bare W(110), surface W atom (bonded to 10 W, and to Hf and I of the adsorbate; level with the adsorbate-free surface's top heavy atom; one of 4 alike) beside intact adsorbed HfI4, coverage 0.88 per nm² | r2SCAN ΔSCF on r2SCAN+rVV10 geometries (remark: its lab check passed, but had no case like this; partly dissociated, with a bond stretched by over 18%) | BE(W 4f7/2) relative to the Fermi edge with single-line experimental calibration 31.05 eV | W 4f7/2 chemical shift referenced to the substrate's own W 4f7/2 line -0.34 eV | ΔBE_initial(W 4f7/2) vs. substrate peak -0.25 eV | core-hole screening contribution to the W 4f7/2 BE shift relative to the substrate signal -0.09 eV
orthorhombic Hf0.5Zr0.5O2 between W(001) electrodes, W atom (bonded to 14 W at 2.70 to 3.25 Å; 3.1 Å into the electrode from the electrode's outer plane that the polarization points away from) in a stack | PBEsol ΔSCF on r2SCAN geometries (remark: atoms' shifts narrowly missed their lab check; one small model of the interface) | W 4f7/2 XPS peak position in binding energy (EF = 0, calibrated to one measured peak) 31.05 eV | EB(W 4f) − mean EB(W 4f, electrode interior) 0.01 eV | initial-state shift ΔEB of the W 4f level relative to its mean in the interior of the electrode 0.01 eV | W 4f ΔBE (screening contribution, vs. electrode-interior average) 0.00 eV